With r²SCAN, we obtain for a neutral Cu vacancy in CaCu4In8 (space group C2/m) (26-atom cell) a density of states within about 0.4 eV of the Fermi level of 0.324 states/eV per atom. Calculations on CaGa2SnO6 (space group No. 148) with HSE06 (remark: doubtful) yield a hole mass (harmonic mean over directions) of 1.591 m_e. Calculations on UAu2Al2 (space group No. 67) with PBEsol (remark: not the ground state; without LO-TO splitting) yield a highest zone-center phonon of 371 cm-1. With OFR2, we obtain for Sc6Si2Te3Se (space group No. 2) a density of states within about 0.4 eV of the Fermi level of 0.380 states/eV per atom. With rSCAN, we obtain for Hf6CrSnPb (space group P-6) (remark: doubtful: it includes the strain energy of another functional's geometry) an energy of mixing from Hf6CrSn2 and Hf6CrPb2 in the P-62m structure of -0.304 meV/atom. Calculations on C substituting for N (site 5 of 7) in Hf3Zr3TiN7 (space group I4mm) (14.3% C) with r²SCAN yield a lattice constant a of 3.209 Å, a lattice constant c of 31.75 Å, a mean distance from the doped site to its 6 nearest neighbours of 2.275 Å and a change in volume per atom of 1.107 %. With r2SCAN+SOC, we obtain for the neutral Sr vacancy (14-fold site) in Sr3CaZn2 (space group No. 123) (24-atom simulation cell, with respect to the elemental phases) a formation energy of 2.1 eV. Calculations on neutral O at an interstitial site in TaNb2Rh3 (space group No. 123) (24 atoms/cell) with PBEsol yield a density of states within about 0.4 eV of the Fermi level of 0.723 states/eV per atom.